{"formula": "aqueous [ZrCl2(H2O)6]²⁺", "case": "dodecahedral, singlet", "xc": "ωB97M-V/SMD//B3LYP-D4 with no outer waters", "IAO partial charge of Zr [e]": 1.60, "mean partial charge per chlorine ligand in the intrinsic atomic orbital basis [e]": -0.46, "IAO group charge averaged over the water ligands [e]": 0.22, "partial charge on the most positive H atom from intrinsic atomic orbital analysis [e]": 0.451}